First-principles data

When YZrRe3Os (P-6m2) is calculated with r2SCAN meta-GGA, the volume is 18 A^3/atom.